Simulation summary

[r2SCAN+rVV10] TaMoN (001) on Sc2Si2O7 (010): shortest nearest-neighbor distance across the interface = 2.09 angstrom, interfacial dipole = 0.489 eV
[r2SCAN+rVV10] Fm-3m TiC(100) on P42/ncm AuI(001): shortest nearest-neighbor distance across the interface = 3.30 angstrom, interfacial dipole = 0.154 eV
[r2SCAN+rVV10] K2S (110) on trigonal SiO2 (10-10): shortest nearest-neighbor distance across the interface = 2.04 angstrom, interfacial dipole = -3.08 eV
[r2SCAN+rVV10] I41md NbP(101) on Fm-3m K2SnCl6(111), fit 3: shortest nearest-neighbor distance across the interface = 2.57 angstrom, interfacial dipole = -0.0689 eV